PBE0-D3(BJ)/SMD//B3LYP-D4 run on reaction of water with Si(SiH3)3-Cl (a cluster model for silicon previously etched with a halogen) that breaks the Si-Cl bond in aqueous solution, no additional explicit waters, 1 M etchant, direct pathway without adduct formation (remark: this method missed its lab check) finished: Gibbs free energy of the reactant complex relative to the separated reactants at 25 °C = 17.7 kJ mol⁻¹, G(TS) − G(separated reactants) at 25 °C for forming Si-O, breaking Si-Cl and transferring H = 107.0 kJ mol⁻¹, product-complex free energy at 25 °C, referenced to the free reactants = 34.7 kJ mol⁻¹
PBE0-D3(BJ)/SMD//B3LYP-D4 run on wet-etch step in which HF in water breaks the Si–Si bond of the SiH3-SiH3 model of silicon, no additional explicit waters, 1 M etchant, direct pathway without adduct formation (remark: this method missed its lab check) finished: Gibbs free energy of the reactant complex relative to the separated reactants at 25 °C = 15.8 kJ mol⁻¹, free energy of the activated complex relative to the isolated reactants, Si-F bond forming as the Si-Si bond breaks with H transfer, 25 °C = 184.6 kJ mol⁻¹, product-complex free energy at 25 °C, referenced to the free reactants = -71.3 kJ mol⁻¹
r2SCAN-D4/SMD//B3LYP-D4 run on Si-Ge bond oxidation by H2O2 + HF in water (SiGe, cluster model Si(GeH3)2(OH)-GeH3), nonconcerted oxidation, 3 additional explicit H₂O, 1 M preformed etchant complex (remark: this method missed its lab check) finished: Gibbs free energy of the reactant complex relative to the separated reactants at 25 °C = 14.8 kJ mol⁻¹, relative Gibbs free energy of TS1 (Si-O bond forming and 2 H transfers, 25 °C, separated reactants set to zero) = 80.0 kJ mol⁻¹, ΔG(INT) vs. separated reactants (adduct, 25 °C) = 46.9 kJ mol⁻¹, product-complex free energy at 25 °C, referenced to the free reactants = -431.4 kJ mol⁻¹
PBE0-D3(BJ)/SMD//B3LYP-D4 run on OH⁻-mediated Si–Ge bond scission in the SiGe model cluster SiH2(GeH3)-GeH3 in water, 6 additional explicit water molecules, 1 M etchant, associative mechanism (remark: this method missed its lab check) finished: Gibbs free energy of the reactant complex relative to the separated reactants at 25 °C = 25.7 kJ mol⁻¹, G_rel of the 1st TS (forming Si–O bond, 25 °C, zero at separated reactants) = 53.1 kJ mol⁻¹, ΔG for forming the first intermediate, an adduct, from the separate reactants at 25 °C = 27.3 kJ mol⁻¹, Gibbs energy of the Si–Ge cleavage transition state (TS2) at 25 °C measured from the reactants at infinite separation = 57.2 kJ mol⁻¹, ΔG of the second intermediate vs. separated reactants (bond broken, new group bound to the center, 25 °C) = 20.9 kJ mol⁻¹, relative Gibbs energy of the third transition state (hydrogen transfer, 25 °C, separated reactants = 0) = 25.4 kJ mol⁻¹
ωB97M-V/C-PCM//B3LYP-D4 run on aqueous oxidation of the Ge-Ge bond of Ge(OH)2-Ge on an edge of a ten-atom cage cut from germanium and capped with H, as on a (100) face (a cluster model of germanium) by peracetic acid, explicit solvation by 3 extra waters, 1 molar etchant, oxidation in more than one elementary step (remark: this method missed its lab check) finished: Gibbs free energy of the reactant complex relative to the separated reactants at 25 °C = 25.3 kJ mol⁻¹, relative Gibbs free energy of TS1 (Ge-O bond forming and 2 H transfers, 25 °C, separated reactants set to zero) = 79.9 kJ mol⁻¹, ΔG for forming the first intermediate, an adduct, from the separate reactants at 25 °C = 72.8 kJ mol⁻¹, free energy of the hydrogen-transfer transition state TS2 with respect to the isolated reactants at 25 °C = 72.2 kJ mol⁻¹, Gibbs free energy change from the separated reactants to the second intermediate, an adduct, at 25 °C = 28.3 kJ mol⁻¹, product-complex free energy at 25 °C, referenced to the free reactants = -333.6 kJ mol⁻¹
LC-ωPBE-D3(BJ)/SMD//B3LYP-D4 run on HF2⁻-mediated Hf–O bond scission in the HfO2 model cluster HfF3-OHf(OH)3 in water, 3 additional explicit water molecules, 1 M etchant, pathway in which the metal first binds the incoming group (remark: this method missed its lab check; includes the metal's uptake of water; the metal may hold too few waters; forms with a further bridge, which can be much lower, were left out) finished: Gibbs free energy of the reactant complex relative to the separated reactants at 25 °C = -103.0 kJ mol⁻¹, free energy of TS1 (Hf–F formation with H transfer) relative to the isolated reactants at 25 °C = -75.6 kJ mol⁻¹, ΔG for forming the first intermediate, with the bond unbroken and a new non-water ligand on the metal, from the separate reactants at 25 °C = -175.3 kJ mol⁻¹, free energy of the second transition state (Hf–F bond formation and hydrogen transfer) with respect to the isolated reactants at 25 °C = -131.5 kJ mol⁻¹, G(INT2) − G(separated reactants) at 25 °C (bond intact, new non-aqua ligand on the metal) = -200.4 kJ mol⁻¹, ΔG(TS3, Hf–O cleavage) vs. separated reactants at 25 °C = -140.3 kJ mol⁻¹
ωB97M-V/SMD//B3LYP-D4 run on the aqueous cleavage of the Si-C bond of SiF3-CH2Si(OH)3 (a cluster model of SiC or SiCO) by acid hydrolysis with H3O⁺, 3 further explicit waters, etchant at 1 mol/L, associative path (remark: this method missed its lab check; probably too high, as the hydronium must stay beside the bond) finished: Gibbs free energy of the reactant complex relative to the separated reactants at 25 °C = 33.6 kJ mol⁻¹, free energy of TS1 (Si–O formation with H transfer) relative to the isolated reactants at 25 °C = 103.6 kJ mol⁻¹, ΔG(INT) vs. separated reactants (adduct, 25 °C) = 74.3 kJ mol⁻¹, Gibbs energy of the Si–C cleavage/H-transfer transition state (TS2) at 25 °C measured from the reactants at infinite separation = 184.9 kJ mol⁻¹, product-complex free energy at 25 °C, referenced to the free reactants = -36.8 kJ mol⁻¹
PBE0-D3(BJ)/SMD//B3LYP-D4 run on aqueous cleavage of the Si-N bond of the silicon oxynitride cluster model Si(OSiH3)(NH2)2-NHSiH3 by two HF, extra explicit H2O: 3, etchant: 1 mol/L, preassociated, mechanism: associative (remark: this method missed its lab check) finished: Gibbs free energy of the reactant complex relative to the separated reactants at 25 °C = -7.9 kJ mol⁻¹, G_rel of the 1st TS (forming Si–F bond, 25 °C, zero at separated reactants) = 9.5 kJ mol⁻¹, ΔG for forming the first intermediate, an adduct, from the separate reactants at 25 °C = -40.7 kJ mol⁻¹, Gibbs free energy of TS2 (2 H transfers) relative to the separated reactants at 25 °C = -40.9 kJ mol⁻¹, Gibbs free energy change from the separated reactants to the second intermediate, an adduct, at 25 °C = -59.3 kJ mol⁻¹, G_rel of the 3rd TS (Si-O bond-forming step, T = 25 °C, zero at separated reactants) = -34.0 kJ mol⁻¹
LC-ωPBE-D3(BJ)/SMD//B3LYP-D4 run on aqueous cleavage of the Si-O bond of Si(OH)3-OSO2OH (a cluster model of SiO2 in sulfuric acid) by H2PO4⁻, 3 additional explicit water molecules, 1 M etchant, associative mechanism (remark: this method missed its lab check) finished: Gibbs free energy of the reactant complex relative to the separated reactants at 25 °C = -66.4 kJ mol⁻¹, G_rel of the 1st TS (forming Si–O bond, 25 °C, zero at separated reactants) = -38.4 kJ mol⁻¹, ΔG(INT) vs. separated reactants (adduct, 25 °C) = -59.6 kJ mol⁻¹, Gibbs energy of the Si–O cleavage transition state (TS2) at 25 °C measured from the reactants at infinite separation = -42.7 kJ mol⁻¹, product-complex free energy at 25 °C, referenced to the free reactants = -94.2 kJ mol⁻¹
LC-ωPBE-D3(BJ)/SMD//B3LYP-D4 run on H3PO4-assisted hydrolysis of the Si–O bond in Si(OH)3-OTi(OH)3 (titanium silicate cluster model) in aqueous solution, 3 additional explicit water molecules, 1 M etchant, associative mechanism (remark: this method missed its lab check; includes the metal's uptake of water; the metal may hold too few waters; forms with a further bridge, which can be much lower, were left out) finished: Gibbs free energy of the reactant complex relative to the separated reactants at 25 °C = -24.8 kJ mol⁻¹, relative Gibbs free energy of TS1 (Si-O bond forming and 2 H transfers, 25 °C, separated reactants set to zero) = 48.3 kJ mol⁻¹, ΔG(INT) vs. separated reactants (adduct, 25 °C) = 43.5 kJ mol⁻¹, Gibbs energy of the Si–O cleavage transition state (TS2) at 25 °C measured from the reactants at infinite separation = 57.2 kJ mol⁻¹, product-complex free energy at 25 °C, referenced to the free reactants = 5.6 kJ mol⁻¹
PBE0-D3(BJ)/SMD//B3LYP-D4 run on cleavage of the SiH(OH)-Si back bond (the Si-Si bond) by aqueous HF and H3O⁺ on an edge of a ten-atom Si cluster capped with H, representing a Si(100) face, extra explicit H2O: 3, etchant: 1 mol/L, preassociated, mechanism: associative (remark: this method missed its lab check) finished: Gibbs free energy of the reactant complex relative to the separated reactants at 25 °C = 14.4 kJ mol⁻¹, free energy of TS1 (Si–F formation with H transfer) relative to the isolated reactants at 25 °C = 74.8 kJ mol⁻¹, ΔG(INT) vs. separated reactants (adduct, 25 °C) = 70.0 kJ mol⁻¹, TS2 free energy relative to the sum of the isolated reactants (Si-Si breaking, transfer of 2 H, T = 25 °C) = 102.7 kJ mol⁻¹, product-complex free energy at 25 °C, referenced to the free reactants = -50.7 kJ mol⁻¹
ωB97M-V/C-PCM//B3LYP-D4 run on reaction of H3PO4 with AlF2(H2O)–OAl(OH)2(H2O) (model compound for Al2O3) that cleaves the Al–O linkage in aqueous solution, 3 additional explicit water molecules, 1 M etchant, pathway in which the metal first binds the incoming group (remark: this method missed its lab check; includes the metal's uptake of water; the metal may hold too few waters; forms with a further bridge, which can be much lower, were left out) finished: Gibbs free energy of the reactant complex relative to the separated reactants at 25 °C = -43.8 kJ mol⁻¹, G_rel of the 1st TS (forming Al–O bond, 25 °C, zero at separated reactants) = -31.6 kJ mol⁻¹, relative free energy of the pre-cleavage intermediate carrying a new non-aqua ligand on the metal (25 °C, sum of isolated reactants set to zero) = -70.9 kJ mol⁻¹, Gibbs energy of the Al–O cleavage transition state (TS2) at 25 °C measured from the reactants at infinite separation = -33.4 kJ mol⁻¹, product-complex free energy at 25 °C, referenced to the free reactants = -65.2 kJ mol⁻¹
ωB97M-V/C-PCM//B3LYP-D4 run on the aqueous oxidation of the Cd-Te bond of Cd(OH)(H2O)2-TeH (a cluster model of CdTe) by H2O2, 3 further explicit waters, etchant at 1 mol/L, multistep oxidation (remark: this method missed its lab check; a structure keeps a stray imaginary mode; includes the metal's uptake of water; the metal may hold too few waters) finished: Gibbs free energy of the reactant complex relative to the separated reactants at 25 °C = -14.0 kJ mol⁻¹, relative free energy of intermediate 1 from the separated reactants, post oxidant splitting, bond intact and no new group except water on the metal, 25 °C = -149.8 kJ mol⁻¹, free energy of the hydrogen-transfer transition state TS2 with respect to the isolated reactants at 25 °C = -150.9 kJ mol⁻¹, ΔG of INT2 relative to the separated reactants (bond intact, oxidant cleaved, no new non-water ligand on the metal, 25 °C) = -150.8 kJ mol⁻¹, G_rel of the 3rd TS (Cd-O bond-forming step, T = 25 °C, zero at separated reactants) = -146.2 kJ mol⁻¹, Gibbs energy of the third intermediate relative to the separated reactants (with the bond whole and a new group other than water on the metal after the oxidant has split, 25 °C) = -159.8 kJ/mol
r2SCAN-D4/SMD//B3LYP-D4 run on aqueous cleavage of the Si-O bond of Si(OH)3-OAs(OH)2 (a cluster model of arsenic-doped oxide) by two HF, extra explicit H2O: 3, etchant: 1 mol/L, preassociated, mechanism: associative (remark: this method missed its lab check) finished: Gibbs free energy of the reactant complex relative to the separated reactants at 25 °C = 8.8 kJ mol⁻¹, G_rel of the 1st TS (forming Si–F bond, 25 °C, zero at separated reactants) = 48.7 kJ mol⁻¹, ΔG for forming the first intermediate, an adduct, from the separate reactants at 25 °C = 15.1 kJ mol⁻¹, Gibbs free energy of TS2 (2 H transfers) relative to the separated reactants at 25 °C = 32.8 kJ mol⁻¹, Gibbs free energy change from the separated reactants to the second intermediate, an adduct, at 25 °C = 26.7 kJ mol⁻¹, ΔG(TS3, Si–O cleavage) vs. separated reactants at 25 °C = 27.6 kJ mol⁻¹
LC-ωPBE-D3(BJ)/SMD//B3LYP-D4 run on the aqueous cleavage of the Si-O bond of Si-OH at a corner of the cage Si4O6, whose other corners bear H (a cluster model of SiO2) by water, 3 further explicit waters, in pure water, associative path (remark: this method missed its lab check) finished: Gibbs free energy of the reactant complex relative to the separated reactants at 25 °C = 13.4 kJ mol⁻¹, G_rel of the 1st TS (forming Si–O bond, 25 °C, zero at separated reactants) = 40.2 kJ mol⁻¹, ΔG for forming the first intermediate, an adduct, from the separate reactants at 25 °C = 22.6 kJ mol⁻¹, Gibbs free energy change from the separated reactants to the second intermediate, an adduct, at 25 °C = 46.0 kJ mol⁻¹, Gibbs free energy of the third intermediate (adduct) relative to the separated reactants at 25 °C = 23.5 kJ mol⁻¹, G(TS4) − G(separated reactants) for Si-O cleavage at 25 °C = 34.2 kJ mol⁻¹
LC-ωPBE-D3(BJ)/SMD//B3LYP-D4 run on Si(SiH3)2F-H + H2O2 + NH3 reaction in water oxidizing the Si-H bond (silicon cluster model), nonconcerted oxidation, 3 additional explicit H₂O, 1 M preformed etchant complex (remark: this method missed its lab check) finished: Gibbs free energy of the reactant complex relative to the separated reactants at 25 °C = 24.6 kJ mol⁻¹, ΔG(INT) vs. separated reactants (adduct, 25 °C) = 3.8 kJ mol⁻¹, G(TS2) − G(separated reactants) at 25 °C (TS2: H–O formation, Si–H and O–O cleavage) = 87.4 kJ mol⁻¹, product-complex free energy at 25 °C, referenced to the free reactants = -424.0 kJ mol⁻¹
DLPNO-CCSD(T)/CBS//B3LYP-D4 plus ωB97M-V/SMD solvation run on Si(SiH3)2(OH)-H + H2O2 + HF reaction in water oxidizing the Si-H bond (silicon cluster model), nonconcerted oxidation, 3 additional explicit H₂O, 1 M preformed etchant complex (remark: this method missed its lab check) finished: Gibbs free energy of the reactant complex relative to the separated reactants at 25 °C = 21.8 kJ mol⁻¹, ΔG(INT) vs. separated reactants (adduct, 25 °C) = 77.8 kJ mol⁻¹, Gibbs energy of TS II relative to the separated reactants, H–O bond formation, Si–H bond cleavage, O–O bond cleavage and 3 H transfers, 25 °C = 113.2 kJ mol⁻¹, product-complex free energy at 25 °C, referenced to the free reactants = -430.0 kJ mol⁻¹
PBE0-D3(BJ)/SMD//B3LYP-D4 run on the aqueous cleavage of the Cd-Te bond of Cd(OH)(H2O)2-TeH (a cluster model of CdTe) by H3PO4, 3 further explicit waters, etchant at 1 mol/L, a path on which the metal first binds the new group (remark: this method missed its lab check; a structure keeps a stray imaginary mode; includes the metal's uptake of water; the metal may hold too few waters) finished: Gibbs free energy of the reactant complex relative to the separated reactants at 25 °C = -50.3 kJ mol⁻¹, G_rel of the 1st TS (forming Cd–O bond, 25 °C, zero at separated reactants) = -37.8 kJ mol⁻¹, relative free energy of the pre-cleavage intermediate carrying a new non-aqua ligand on the metal (25 °C, sum of isolated reactants set to zero) = -65.3 kJ mol⁻¹, relative free energy of the second TS (reference: separated reactants), Cd–O bond forming as the Cd–Te bond breaks, 25 °C = 4.1 kJ mol⁻¹, product-complex free energy at 25 °C, referenced to the free reactants = -2.3 kJ mol⁻¹
ωB97M-V/C-PCM//B3LYP-D4 run on scission of the Si-N bond of SiF3-NHSiH3 (a Si3N4 model cluster) by HF2⁻ in aqueous solution, 6 additional explicit water molecules, 1 M etchant, associative mechanism (remark: this method missed its lab check) finished: Gibbs free energy of the reactant complex relative to the separated reactants at 25 °C = 42.7 kJ mol⁻¹, ΔG for forming the first intermediate, an adduct, from the separate reactants at 25 °C = 11.2 kJ mol⁻¹, Gibbs free energy of TS2 (4 H transfers) relative to the separated reactants at 25 °C = 19.9 kJ mol⁻¹, Gibbs free energy change from the separated reactants to the second intermediate, an adduct, at 25 °C = 10.4 kJ mol⁻¹, G_rel of the 3rd TS (2 H transfers, T = 25 °C, separated reactants as reference) = 11.4 kJ mol⁻¹, Gibbs free energy of the third intermediate (adduct) relative to the separated reactants at 25 °C = -5.6 kJ mol⁻¹
r2SCAN-D4/SMD//B3LYP-D4 run on the aqueous cleavage of the Si-Ge bond of SiH(GeH3)(SiH3)-GeH3 (a cluster model of SiGe) by OH⁻, 3 further explicit waters, etchant at 1 mol/L, associative path (remark: this method missed its lab check) finished: Gibbs free energy of the reactant complex relative to the separated reactants at 25 °C = 28.3 kJ mol⁻¹, G_rel of the 1st TS (forming Si–O bond, 25 °C, zero at separated reactants) = 52.2 kJ mol⁻¹, ΔG for forming the first intermediate, an adduct, from the separate reactants at 25 °C = 30.1 kJ mol⁻¹, ΔG of the second intermediate vs. separated reactants (bond broken, new group bound to the center, 25 °C) = 26.9 kJ mol⁻¹, relative Gibbs energy of the third transition state (hydrogen transfer, 25 °C, separated reactants = 0) = 23.9 kJ mol⁻¹, product-complex free energy at 25 °C, referenced to the free reactants = -40.5 kJ mol⁻¹
LC-ωPBE-D3(BJ)/SMD//B3LYP-D4 run on the aqueous cleavage of the Si-O bond of Si(CH2CH2CF3)(OH)2-OSiH3 (a cluster model of a low-k film or a silane's monolayer) by HF2⁻, 3 further explicit waters, etchant at 1 mol/L, associative path (remark: this method missed its lab check) finished: Gibbs free energy of the reactant complex relative to the separated reactants at 25 °C = 24.5 kJ mol⁻¹, G_rel of the 1st TS (forming Si–F bond, 25 °C, zero at separated reactants) = 61.4 kJ mol⁻¹, ΔG(INT) vs. separated reactants (adduct, 25 °C) = 54.5 kJ mol⁻¹, ΔG‡ of the second TS (Si–O scission with H transfer, 25 °C) measured from the separated reactants = 56.5 kJ mol⁻¹, product-complex free energy at 25 °C, referenced to the free reactants = 20.1 kJ mol⁻¹
LC-ωPBE-D3(BJ)/SMD//B3LYP-D4 run on splitting of the silicon model compound SiH2F-SiH3 at the Si-Si bond by the NH2O⁻ anion in water, 3 additional explicit water molecules, 1 M etchant, associative mechanism (remark: this method missed its lab check) finished: Gibbs free energy of the reactant complex relative to the separated reactants at 25 °C = 24.2 kJ mol⁻¹, ΔG for forming the first intermediate, an adduct, from the separate reactants at 25 °C = -24.0 kJ mol⁻¹, free energy of the second transition state (formation of the Si–O bond) relative to the isolated reactants at 25 °C = 17.6 kJ mol⁻¹, Gibbs free energy change from the separated reactants to the second intermediate, an adduct, at 25 °C = 8.1 kJ mol⁻¹, relative free energy of TS3 with respect to the isolated reactants (Si-Si bond scission, at 25 °C) = 27.0 kJ mol⁻¹, relative free energy ΔG of the bond-cleaved intermediate Int3 bearing a new group on the centre at 25 °C (separated reactants taken as zero) = -11.6 kJ mol⁻¹
LC-ωPBE-D3(BJ)/SMD//B3LYP-D4 run on oxidation of a model Si(100) site by H2SO5 in water (Si-Si bond of SiF2-Si, edge of a Si10 cage with H caps), nonconcerted oxidation, 3 additional explicit H₂O, 1 M preformed etchant complex (remark: this method missed its lab check) finished: Gibbs free energy of the reactant complex relative to the separated reactants at 25 °C = 28.3 kJ mol⁻¹, free energy of TS1 (Si–O formation with H transfer) relative to the isolated reactants at 25 °C = 71.4 kJ mol⁻¹, ΔG(INT) vs. separated reactants (adduct, 25 °C) = 68.7 kJ mol⁻¹, Gibbs free energy change from the separate reactants to transition state 2 (Si–O bond formation, Si–Si and O–O bond rupture, H transfer) at 25 °C = 95.6 kJ mol⁻¹, product-complex free energy at 25 °C, referenced to the free reactants = -496.1 kJ mol⁻¹
ωB97M-V/SMD//B3LYP-D4 run on reaction of the SiGe model cluster SiH2(OH)-GeH3 with OH⁻ and N(CH3)4⁺ in water that breaks the Si–Ge bond, extra explicit H2O: 3, etchant: 1 mol/L, preassociated, mechanism: associative (remark: this method missed its lab check) finished: Gibbs free energy of the reactant complex relative to the separated reactants at 25 °C = -23.1 kJ mol⁻¹, free energy of TS1 (Si–O formation with H transfer) relative to the isolated reactants at 25 °C = 27.4 kJ mol⁻¹, ΔG for forming the first intermediate, an adduct, from the separate reactants at 25 °C = -5.4 kJ mol⁻¹, Gibbs energy of the Si–Ge cleavage transition state (TS2) at 25 °C measured from the reactants at infinite separation = -4.0 kJ mol⁻¹, ΔG of the second intermediate vs. separated reactants (bond broken, new group bound to the center, 25 °C) = -44.4 kJ mol⁻¹, relative Gibbs energy of the third transition state (hydrogen transfer, 25 °C, separated reactants = 0) = -25.2 kJ mol⁻¹
LC-ωPBE-D3(BJ)/SMD//B3LYP-D4 run on oxidation of the Ge–Ge bond in the germanium cluster model GeH2(GeH3)–GeH3 by HO2⁻ in aqueous solution, oxidation by a one-step mechanism, 1 mol dm⁻³ etchant, 4 explicit water molecules added (remark: this method missed its lab check) finished: Gibbs free energy of the reactant complex relative to the separated reactants at 25 °C = 15.0 kJ mol⁻¹, Gibbs energy barrier ΔG‡ from separated reactants, Ge-Ge and O-O rupture with 2 Ge-O bonds formed and H transfer, 25 °C = 151.6 kJ mol⁻¹, product-complex free energy at 25 °C, referenced to the free reactants = -323.0 kJ mol⁻¹
ωB97M-V/C-PCM//B3LYP-D4 run on reaction of H3PO4 with Si(OH)F2–OSiH3 (model compound for SiO2) that cleaves the Si–O linkage in aqueous solution, 6 additional explicit water molecules, 1 M etchant, associative mechanism (remark: this method missed its lab check) finished: Gibbs free energy of the reactant complex relative to the separated reactants at 25 °C = 25.2 kJ mol⁻¹, G_rel of the 1st TS (forming Si–O bond, 25 °C, zero at separated reactants) = 39.4 kJ mol⁻¹, ΔG for forming the first intermediate, an adduct, from the separate reactants at 25 °C = 37.0 kJ mol⁻¹, Gibbs free energy change from the separated reactants to the second intermediate, an adduct, at 25 °C = 71.6 kJ mol⁻¹, product-complex free energy at 25 °C, referenced to the free reactants = 51.2 kJ mol⁻¹
ωB97M-V/C-PCM//B3LYP-D4 run on rupture of the Si-O bond in Si(OH)3-OC(O)CH3, a deposited SiO2 cluster model, by HF2⁻ (aq), 3 additional explicit water molecules, 1 M etchant, associative mechanism (remark: this method missed its lab check) finished: Gibbs free energy of the reactant complex relative to the separated reactants at 25 °C = 5.7 kJ mol⁻¹, free energy of TS1 (Si–F formation with H transfer) relative to the isolated reactants at 25 °C = 28.0 kJ mol⁻¹, ΔG(INT) vs. separated reactants (adduct, 25 °C) = 0.4 kJ mol⁻¹, ΔG‡ of the second TS (Si–O scission with H transfer, 25 °C) measured from the separated reactants = 8.8 kJ mol⁻¹, product-complex free energy at 25 °C, referenced to the free reactants = -16.3 kJ mol⁻¹
ωB97M-V/C-PCM//B3LYP-D4 run on aqueous cleavage of the Si-O bond of Si(SiH3)3-OH (a cluster model of silicon) by water (helped by H3PO4), extra explicit H2O: 3, etchant: 1 mol/L, pathway: direct, no adduct (remark: this method missed its lab check) finished: Gibbs free energy of the reactant complex relative to the separated reactants at 25 °C = 21.9 kJ mol⁻¹, ΔG‡ relative to separated reactants (Si-O forming, Si-O breaking, 2 H transfers, 25 °C) = 80.2 kJ mol⁻¹, product-complex free energy at 25 °C, referenced to the free reactants = 23.0 kJ mol⁻¹
LC-ωPBE-D3(BJ)/SMD//B3LYP-D4 run on F⁻-mediated splitting of Si(OH)2F-OSiH3 (SiO2 model cluster) at its Si–O bond under aqueous conditions, 4 additional explicit water molecules, 1 M etchant, associative mechanism (remark: this method missed its lab check) finished: Gibbs free energy of the reactant complex relative to the separated reactants at 25 °C = 0.8 kJ mol⁻¹, G_rel of the 1st TS (forming Si–F bond, 25 °C, zero at separated reactants) = 23.4 kJ mol⁻¹, ΔG(INT) vs. separated reactants (adduct, 25 °C) = 5.4 kJ mol⁻¹, Gibbs energy of the Si–O cleavage transition state (TS2) at 25 °C measured from the reactants at infinite separation = 68.9 kJ mol⁻¹, product-complex free energy at 25 °C, referenced to the free reactants = 29.1 kJ mol⁻¹
LC-ωPBE-D3(BJ)/SMD//B3LYP-D4 run on OH⁻-mediated Si–O bond scission in the SiO2 model cluster Si(OH)F2-OSiH3 in water, 1 further explicit water, etchant at 1 mol/L, associative path (remark: this method missed its lab check; with so few waters the separated reactants lie too high, so the etchant seems too reactive) finished: Gibbs free energy of the reactant complex relative to the separated reactants at 25 °C = -61.1 kJ mol⁻¹, relative Gibbs free energy of TS1 (Si-O bond forming and 2 H transfers, 25 °C, separated reactants set to zero) = -1.6 kJ mol⁻¹, ΔG(INT) vs. separated reactants (adduct, 25 °C) = -84.9 kJ mol⁻¹, ΔG‡ of the second TS (Si–O scission with H transfer, 25 °C) measured from the separated reactants = -16.4 kJ mol⁻¹, product-complex free energy at 25 °C, referenced to the free reactants = -73.3 kJ mol⁻¹
LC-ωPBE-D3(BJ)/SMD//B3LYP-D4 run on the aqueous cleavage of the Si-Br bond of Si(SiH3)3-Br (a cluster model of silicon after a halogen's etch) by HF, 4 further explicit waters, etchant at 1 mol/L, associative path (remark: this method missed its lab check) finished: Gibbs free energy of the reactant complex relative to the separated reactants at 25 °C = 32.6 kJ mol⁻¹, ΔG(INT) vs. separated reactants (adduct, 25 °C) = 3.0 kJ mol⁻¹, product-complex free energy at 25 °C, referenced to the free reactants = -17.5 kJ mol⁻¹
ωB97M-V/SMD//B3LYP-D4 run on F⁻-mediated splitting of SnF3-OSn(OH)3 (SnO2 model cluster) at its Sn–O bond under aqueous conditions, 3 additional explicit water molecules, 1 M etchant, pathway in which the metal first binds the incoming group (remark: this method missed its lab check; includes the metal's uptake of water; the metal may hold too few waters; forms with a further bridge, which can be much lower, were left out) finished: Gibbs free energy of the reactant complex relative to the separated reactants at 25 °C = -158.9 kJ mol⁻¹, free energy of TS1 (Sn–F formation with H transfer) relative to the isolated reactants at 25 °C = -119.8 kJ mol⁻¹, relative free energy of the pre-cleavage intermediate carrying a new non-aqua ligand on the metal (25 °C, sum of isolated reactants set to zero) = -204.9 kJ mol⁻¹, product-complex free energy at 25 °C, referenced to the free reactants = -166.2 kJ mol⁻¹